When mobile holes (h⁺) in Ca4Al2Si2O11 in C2 is calculated with HSE06 + spin-orbit coupling, the Seebeck coefficient S at T = 900 K and doping concentration 1e+18 cm⁻³ is 846 μV/K, the Seebeck coefficient S at T = 900 K and doping concentration 1e+19 cm⁻³ is 648 μV/K, the Seebeck coefficient S at T = 900 K and doping concentration 1e+20 cm⁻³ is 449 μV/K and the Seebeck coefficient S at T = 900 K and doping concentration 1e+21 cm⁻³ is 248 μV/K.
When holes in beta-MoSi2 in P6222 is calculated with HSE06 + spin-orbit coupling, the Seebeck coefficient S at T = 900 K and doping concentration 1e+18 cm⁻³ is 84 μV/K, the Seebeck coefficient S at T = 900 K and doping concentration 1e+19 cm⁻³ is 312 μV/K, the Seebeck coefficient S at T = 900 K and doping concentration 1e+20 cm⁻³ is 260 μV/K and the Seebeck coefficient S at T = 900 K and doping concentration 1e+21 cm⁻³ is 111 μV/K.
We ran r2SCAN + spin-orbit coupling on mobile holes (h⁺) in chalcopyrite ZnSiSb2 (remark: The undoped crystal's own electrons and holes change the coefficient by 10 μV/K or more up to 10¹⁹ per cm³ at 900 K, and the second set's often at heavier doping and lower temperature too. Those values hang on the gap, and on giving electrons and holes the same relaxation time. r2SCAN usually makes a gap too narrow. HSE06 gives these bands a gap of 1.02 eV) and found that its Seebeck coefficient S at T = 900 K and doping concentration 1e+18 cm⁻³ is 159 μV/K, its Seebeck coefficient S at T = 900 K and doping concentration 1e+19 cm⁻³ is 350 μV/K, its Seebeck coefficient S at T = 900 K and doping concentration 1e+20 cm⁻³ is 189 μV/K and its Seebeck coefficient S at T = 900 K and doping concentration 1e+21 cm⁻³ is 82 μV/K.
When electrons in Ag2MgGeS4 in I-4 is calculated with r2SCAN + spin-orbit coupling, the Seebeck coefficient S at T = 900 K and doping concentration 1e+18 cm⁻³ is -460 μV/K, the Seebeck coefficient S at T = 900 K and doping concentration 1e+19 cm⁻³ is -268 μV/K and the Seebeck coefficient S at T = 900 K and doping concentration 1e+20 cm⁻³ is -120 μV/K.
When mobile holes (h⁺) in ZnHfN2 in P3m1 is calculated with HSE06 + spin-orbit coupling, the Seebeck coefficient S at T = 900 K and doping concentration 1e+18 cm⁻³ is 664 μV/K, the Seebeck coefficient S at T = 900 K and doping concentration 1e+19 cm⁻³ is 466 μV/K, the Seebeck coefficient S at T = 900 K and doping concentration 1e+20 cm⁻³ is 280 μV/K and the Seebeck coefficient S at T = 900 K and doping concentration 1e+21 cm⁻³ is 142 μV/K.
When mobile holes (h⁺) in scandium(III) hydride (ScH3) in Fm-3m is calculated with r2SCAN + spin-orbit coupling (remark: The undoped crystal's own electrons and holes change the coefficient by 10 μV/K or more up to 10²¹ per cm³ at 300 K, up to 10²¹ at 600 K and up to 10²¹ at 900 K, and the second set's often at heavier doping and lower temperature too. Those values, of which some even have their sign reversed, hang on the overlap, and on giving electrons and holes the same relaxation time. r2SCAN can close a real gap. HSE06 gives these bands no gap), the Seebeck coefficient S at T = 900 K and doping concentration 1e+18 cm⁻³ is -8 μV/K, the Seebeck coefficient S at T = 900 K and doping concentration 1e+19 cm⁻³ is -8 μV/K, the Seebeck coefficient S at T = 900 K and doping concentration 1e+20 cm⁻³ is -7 μV/K and the Seebeck coefficient S at T = 900 K and doping concentration 1e+21 cm⁻³ is 7 μV/K.
When n-type conduction in BiAlO3 in Pcca is calculated with HSE06 + spin-orbit coupling, the Seebeck coefficient S at T = 900 K and doping concentration 1e+18 cm⁻³ is -528 μV/K, the Seebeck coefficient S at T = 900 K and doping concentration 1e+19 cm⁻³ is -331 μV/K and the Seebeck coefficient S at T = 900 K and doping concentration 1e+20 cm⁻³ is -152 μV/K.
When n-type conduction in strontium scandate (SrSc2O4) in Cmcm is calculated with HSE06 + spin-orbit coupling, the Seebeck coefficient S at T = 900 K and doping concentration 1e+18 cm⁻³ is -608 μV/K, the Seebeck coefficient S at T = 900 K and doping concentration 1e+19 cm⁻³ is -411 μV/K, the Seebeck coefficient S at T = 900 K and doping concentration 1e+20 cm⁻³ is -220 μV/K and the Seebeck coefficient S at T = 900 K and doping concentration 1e+21 cm⁻³ is -75 μV/K.
We ran HSE06 + spin-orbit coupling on mobile holes (h⁺) in AuSbO3 in C2/m and found that its Seebeck coefficient S at T = 900 K and doping concentration 1e+18 cm⁻³ is -86 μV/K, its Seebeck coefficient S at T = 900 K and doping concentration 1e+19 cm⁻³ is 214 μV/K, its Seebeck coefficient S at T = 900 K and doping concentration 1e+20 cm⁻³ is 247 μV/K and its Seebeck coefficient S at T = 900 K and doping concentration 1e+21 cm⁻³ is 94 μV/K.
We ran HSE06 + spin-orbit coupling on n-type conduction in strontium phosphinate (Sr(H2PO2)2) in C2/c and found that its Seebeck coefficient S at T = 900 K and doping concentration 1e+18 cm⁻³ is -768 μV/K, its Seebeck coefficient S at T = 900 K and doping concentration 1e+19 cm⁻³ is -569 μV/K, its Seebeck coefficient S at T = 900 K and doping concentration 1e+20 cm⁻³ is -372 μV/K and its Seebeck coefficient S at T = 900 K and doping concentration 1e+21 cm⁻³ is -179 μV/K.
When n-type conduction in Ge2ON2 in Cmc21 is calculated with HSE06 + spin-orbit coupling, the Seebeck coefficient S at T = 900 K and doping concentration 1e+18 cm⁻³ is -494 μV/K, the Seebeck coefficient S at T = 900 K and doping concentration 1e+19 cm⁻³ is -299 μV/K and the Seebeck coefficient S at T = 900 K and doping concentration 1e+20 cm⁻³ is -126 μV/K.
When mobile holes (h⁺) in SrAl2(P2O7)2 in P-1 is calculated with HSE06 + spin-orbit coupling (remark: The holes are so heavy that they may hop rather than move in bands, which the calculation assumes), the Seebeck coefficient S at T = 900 K and doping concentration 1e+18 cm⁻³ is 824 μV/K, the Seebeck coefficient S at T = 900 K and doping concentration 1e+19 cm⁻³ is 625 μV/K, the Seebeck coefficient S at T = 900 K and doping concentration 1e+20 cm⁻³ is 427 μV/K and the Seebeck coefficient S at T = 900 K and doping concentration 1e+21 cm⁻³ is 227 μV/K.
When n-type conduction in C6H4Ag2N4 in P21/c is calculated with r2SCAN + spin-orbit coupling, the Seebeck coefficient S at T = 900 K and doping concentration 1e+18 cm⁻³ is -700 μV/K, the Seebeck coefficient S at T = 900 K and doping concentration 1e+19 cm⁻³ is -502 μV/K, the Seebeck coefficient S at T = 900 K and doping concentration 1e+20 cm⁻³ is -304 μV/K and the Seebeck coefficient S at T = 900 K and doping concentration 1e+21 cm⁻³ is -118 μV/K.
When mobile holes (h⁺) in Sm4N2S3 in C2/m is calculated with HSE06, the Seebeck coefficient S at T = 900 K and doping concentration 1e+18 cm⁻³ is 657 μV/K, the Seebeck coefficient S at T = 900 K and doping concentration 1e+19 cm⁻³ is 459 μV/K, the Seebeck coefficient S at T = 900 K and doping concentration 1e+20 cm⁻³ is 266 μV/K and the Seebeck coefficient S at T = 900 K and doping concentration 1e+21 cm⁻³ is 104 μV/K.
When n-type conduction in rubidium germanium tribromide (RbGeBr3) in Pna21 is calculated with HSE06 + spin-orbit coupling, the Seebeck coefficient S at T = 900 K and doping concentration 1e+18 cm⁻³ is -680 μV/K, the Seebeck coefficient S at T = 900 K and doping concentration 1e+19 cm⁻³ is -483 μV/K, the Seebeck coefficient S at T = 900 K and doping concentration 1e+20 cm⁻³ is -296 μV/K and the Seebeck coefficient S at T = 900 K and doping concentration 1e+21 cm⁻³ is -139 μV/K.
We ran HSE06 + spin-orbit coupling on mobile holes (h⁺) in Li6Nb2O7 in P-1 and found that its Seebeck coefficient S at T = 900 K and doping concentration 1e+18 cm⁻³ is 744 μV/K, its Seebeck coefficient S at T = 900 K and doping concentration 1e+19 cm⁻³ is 566 μV/K, its Seebeck coefficient S at T = 900 K and doping concentration 1e+20 cm⁻³ is 368 μV/K and its Seebeck coefficient S at T = 900 K and doping concentration 1e+21 cm⁻³ is 170 μV/K.
When n-type conduction in AgCuIn2Te4 in I-4 is calculated with r2SCAN + spin-orbit coupling (remark: The undoped crystal's own electrons and holes change the coefficient by 10 μV/K or more up to 10¹⁸ per cm³ at 600 K and up to 10¹⁸ at 900 K, and the second set's often at heavier doping and lower temperature too. Those values hang on the gap, and on giving electrons and holes the same relaxation time. r2SCAN usually makes a gap too narrow. HSE06 gives these bands a gap of 0.75 eV), the Seebeck coefficient S at T = 900 K and doping concentration 1e+18 cm⁻³ is -157 μV/K, the Seebeck coefficient S at T = 900 K and doping concentration 1e+19 cm⁻³ is -164 μV/K and the Seebeck coefficient S at T = 900 K and doping concentration 1e+20 cm⁻³ is -127 μV/K.
When n-type conduction in Sr3TeSe2 in P-3m1 is calculated with r2SCAN + spin-orbit coupling, the Seebeck coefficient S at T = 900 K and doping concentration 1e+18 cm⁻³ is -632 μV/K, the Seebeck coefficient S at T = 900 K and doping concentration 1e+19 cm⁻³ is -434 μV/K, the Seebeck coefficient S at T = 900 K and doping concentration 1e+20 cm⁻³ is -241 μV/K and the Seebeck coefficient S at T = 900 K and doping concentration 1e+21 cm⁻³ is -82 μV/K.
We ran HSE06 + spin-orbit coupling on n-type conduction in AgCuIn2S4 in I-4 and found that its Seebeck coefficient S at T = 900 K and doping concentration 1e+18 cm⁻³ is -405 μV/K, its Seebeck coefficient S at T = 900 K and doping concentration 1e+19 cm⁻³ is -216 μV/K and its Seebeck coefficient S at T = 900 K and doping concentration 1e+20 cm⁻³ is -79 μV/K.
We ran r2SCAN + spin-orbit coupling on n-type conduction in LaBiO4 in I41/a and found that its Seebeck coefficient S at T = 900 K and doping concentration 1e+18 cm⁻³ is -556 μV/K, its Seebeck coefficient S at T = 900 K and doping concentration 1e+19 cm⁻³ is -359 μV/K, its Seebeck coefficient S at T = 900 K and doping concentration 1e+20 cm⁻³ is -177 μV/K and its Seebeck coefficient S at T = 900 K and doping concentration 1e+21 cm⁻³ is -63 μV/K.
We ran r2SCAN + spin-orbit coupling on n-type conduction in KCu3Te2 in C2/m (remark: The undoped crystal's own electrons and holes change the coefficient by 10 μV/K or more up to 10¹⁸ per cm³ at 900 K, and the second set's often at heavier doping and lower temperature too. Those values hang on the gap, and on giving electrons and holes the same relaxation time. r2SCAN usually makes a gap too narrow. HSE06 gives these bands a gap of 1.28 eV) and found that its Seebeck coefficient S at T = 900 K and doping concentration 1e+18 cm⁻³ is -471 μV/K, its Seebeck coefficient S at T = 900 K and doping concentration 1e+19 cm⁻³ is -389 μV/K, its Seebeck coefficient S at T = 900 K and doping concentration 1e+20 cm⁻³ is -229 μV/K and its Seebeck coefficient S at T = 900 K and doping concentration 1e+21 cm⁻³ is -87 μV/K.
When holes in Ru2TiSi in Fm-3m is calculated with HSE06 + spin-orbit coupling, the Seebeck coefficient S at T = 900 K and doping concentration 1e+18 cm⁻³ is 340 μV/K, the Seebeck coefficient S at T = 900 K and doping concentration 1e+19 cm⁻³ is 356 μV/K and the Seebeck coefficient S at T = 900 K and doping concentration 1e+20 cm⁻³ is 179 μV/K.
When mobile holes (h⁺) in Ga2SiS in I-42d is calculated with HSE06 + spin-orbit coupling, the Seebeck coefficient S at T = 900 K and doping concentration 1e+18 cm⁻³ is 772 μV/K, the Seebeck coefficient S at T = 900 K and doping concentration 1e+19 cm⁻³ is 574 μV/K, the Seebeck coefficient S at T = 900 K and doping concentration 1e+20 cm⁻³ is 376 μV/K and the Seebeck coefficient S at T = 900 K and doping concentration 1e+21 cm⁻³ is 183 μV/K.
When mobile holes (h⁺) in Al8C3N4 in R-3m is calculated with HSE06 + spin-orbit coupling, the Seebeck coefficient S at T = 900 K and doping concentration 1e+18 cm⁻³ is -16 μV/K, the Seebeck coefficient S at T = 900 K and doping concentration 1e+19 cm⁻³ is -16 μV/K, the Seebeck coefficient S at T = 900 K and doping concentration 1e+20 cm⁻³ is -15 μV/K and the Seebeck coefficient S at T = 900 K and doping concentration 1e+21 cm⁻³ is -4 μV/K.
We ran r2SCAN + spin-orbit coupling on n-type conduction in Yb4Mg4Fe3H22 in P-43m (remark: The undoped crystal's own electrons and holes change the coefficient by 10 μV/K or more up to 10²¹ per cm³ at 300 K, up to 10²¹ at 600 K and up to 10²¹ at 900 K, and the second set's often at heavier doping and lower temperature too. Those values hang on the gap, and on giving electrons and holes the same relaxation time. r2SCAN can close a real gap. HSE06 gives these bands a gap of 1.35 eV) and found that its Seebeck coefficient S at T = 900 K and doping concentration 1e+18 cm⁻³ is -104 μV/K, its Seebeck coefficient S at T = 900 K and doping concentration 1e+19 cm⁻³ is -104 μV/K, its Seebeck coefficient S at T = 900 K and doping concentration 1e+20 cm⁻³ is -103 μV/K and its Seebeck coefficient S at T = 900 K and doping concentration 1e+21 cm⁻³ is -97 μV/K.
We ran HSE06 + spin-orbit coupling on n-type conduction in KAsOF4 in P21/c and found that its Seebeck coefficient S at T = 900 K and doping concentration 1e+18 cm⁻³ is -602 μV/K, its Seebeck coefficient S at T = 900 K and doping concentration 1e+19 cm⁻³ is -405 μV/K, its Seebeck coefficient S at T = 900 K and doping concentration 1e+20 cm⁻³ is -213 μV/K and its Seebeck coefficient S at T = 900 K and doping concentration 1e+21 cm⁻³ is -63 μV/K.
When electrons in TeSO5 in P-1 is calculated with r2SCAN + spin-orbit coupling (remark: The electrons are so heavy that they may hop rather than move in bands, which the calculation assumes), the Seebeck coefficient S at T = 900 K and doping concentration 1e+18 cm⁻³ is -743 μV/K, the Seebeck coefficient S at T = 900 K and doping concentration 1e+19 cm⁻³ is -544 μV/K, the Seebeck coefficient S at T = 900 K and doping concentration 1e+20 cm⁻³ is -345 μV/K and the Seebeck coefficient S at T = 900 K and doping concentration 1e+21 cm⁻³ is -141 μV/K.
We ran r2SCAN + spin-orbit coupling on n-type conduction in CuScZrSe4 in Imma (remark: The undoped crystal's own electrons and holes change the coefficient by 10 μV/K or more up to 10¹⁹ per cm³ at 300 K, up to 10²⁰ at 600 K and up to 10²⁰ at 900 K, and the second set's often at heavier doping and lower temperature too. Those values, of which some even have their sign reversed, hang on the overlap, and on giving electrons and holes the same relaxation time. r2SCAN can close a real gap. HSE06 gives these bands a gap of 0.31 eV) and found that its Seebeck coefficient S at T = 900 K and doping concentration 1e+18 cm⁻³ is 1 μV/K, its Seebeck coefficient S at T = 900 K and doping concentration 1e+19 cm⁻³ is -11 μV/K, its Seebeck coefficient S at T = 900 K and doping concentration 1e+20 cm⁻³ is -94 μV/K and its Seebeck coefficient S at T = 900 K and doping concentration 1e+21 cm⁻³ is -100 μV/K.
We ran r2SCAN + spin-orbit coupling on mobile holes (h⁺) in Li5GaS4 in P21/m and found that its Seebeck coefficient S at T = 900 K and doping concentration 1e+18 cm⁻³ is 693 μV/K, its Seebeck coefficient S at T = 900 K and doping concentration 1e+19 cm⁻³ is 495 μV/K, its Seebeck coefficient S at T = 900 K and doping concentration 1e+20 cm⁻³ is 302 μV/K and its Seebeck coefficient S at T = 900 K and doping concentration 1e+21 cm⁻³ is 143 μV/K.
When n-type conduction in CdBe4Te5 in I-4m2 is calculated with HSE06 + spin-orbit coupling, the Seebeck coefficient S at T = 900 K and doping concentration 1e+18 cm⁻³ is -646 μV/K, the Seebeck coefficient S at T = 900 K and doping concentration 1e+19 cm⁻³ is -449 μV/K, the Seebeck coefficient S at T = 900 K and doping concentration 1e+20 cm⁻³ is -265 μV/K and the Seebeck coefficient S at T = 900 K and doping concentration 1e+21 cm⁻³ is -117 μV/K.
We ran HSE06 + spin-orbit coupling on n-type conduction in rhombohedral tetraboron carbide in R-3m and found that its Seebeck coefficient S at T = 900 K and doping concentration 1e+18 cm⁻³ is -785 μV/K, its Seebeck coefficient S at T = 900 K and doping concentration 1e+19 cm⁻³ is -587 μV/K, its Seebeck coefficient S at T = 900 K and doping concentration 1e+20 cm⁻³ is -389 μV/K and its Seebeck coefficient S at T = 900 K and doping concentration 1e+21 cm⁻³ is -194 μV/K.
When n-type conduction in Mg3AsN in P4/mbm is calculated with r2SCAN + spin-orbit coupling, the Seebeck coefficient S at T = 900 K and doping concentration 1e+18 cm⁻³ is -639 μV/K, the Seebeck coefficient S at T = 900 K and doping concentration 1e+19 cm⁻³ is -442 μV/K, the Seebeck coefficient S at T = 900 K and doping concentration 1e+20 cm⁻³ is -252 μV/K and the Seebeck coefficient S at T = 900 K and doping concentration 1e+21 cm⁻³ is -99 μV/K.